Computed values

PBEsol run on LaPdInGa in Cmmm finished: theoretical density = 7.918 g/cc, mean NN distance = 2.736 angstrom, unit-cell edge length a = 4.342 angstrom, b lattice parameter = 18.91 angstrom, lattice constant c = 4.392 angstrom, mean distance d_avg of the 6 nearest atoms from the Pd site = 2.768 angstrom
PBE run on orthorhombic O2 Ti1 in No. 36 finished: theoretical density = 1.786 g/cc, mean NN distance = 1.820 angstrom, unit-cell edge length a = 5.947 angstrom, b lattice parameter = 10.30 angstrom, lattice constant c = 9.698 angstrom, mean distance d_avg of the 4 nearest atoms from the Ti site = 1.820 angstrom; vs experimental value: O2 Ti1 (tetragonal): density 4.26 g/cm³ (colourless tetragonal form)
PBEsol run on tetragonal Mn1 O6 Pb1 Ti2 in No. 123 finished: theoretical density = 6.551 g/cc, mean NN distance = 2.069 angstrom, unit-cell edge length a = 3.863 angstrom, lattice constant c = 7.710 angstrom, mean distance d_avg of the 12 nearest atoms from the Mn site = 2.676 angstrom
r²SCAN run on tetragonal C1 Cd2 P1 Y1 in No. 99 finished: theoretical density = 5.854 g/cc, mean NN distance = 2.384 angstrom, unit-cell edge length a = 4.182 angstrom
PBEsol run on monoclinic As2 Ca1 Ga2 in No. 14 finished: theoretical density = 4.951 g/cc, mean NN distance = 2.576 angstrom, unit-cell edge length a = 7.043 angstrom, b lattice parameter = 9.582 angstrom, lattice constant c = 7.305 angstrom, lattice parameter β (conventional cell) = 116.3 °; vs experimental value: As2 Ca1 Ga2 (trigonal): density 4.793 g/cm³ (200 K, calculated from X-ray cell)
PBEsol run on YC2 in P6/mmm finished: theoretical density = 6.481 g/cc, mean NN distance = 1.986 angstrom, unit-cell edge length a = 2.920 angstrom, lattice constant c = 3.918 angstrom, mean distance d_avg of the 3 nearest atoms from the C site = 1.686 angstrom; vs experimental value: YC2 (CaC2 type, I4/mmm): density 4.528 g/cm³
PBE run on Ba2SnPbO6 in Fm-3m, -1% biaxial strain in the (001) plane finished: theoretical density = 7.571 g/cc, mean NN distance = 2.263 angstrom, shortest Ba–neighbor distance in the first coordination shell = 2.985 angstrom, first-shell Ba bond distance (max.) = 3.009 angstrom, out-of-plane strain normal to (001) = 0.574 %
r²SCAN run on monoclinic Al3 Cd3 In1 O12 Sc2 in No. 8 finished: theoretical density = 5.360 g/cc, mean NN distance = 1.980 angstrom, unit-cell edge length a = 5.723 angstrom, b lattice parameter = 9.915 angstrom, lattice constant c = 9.101 angstrom, lattice parameter β (conventional cell) = 102.1 °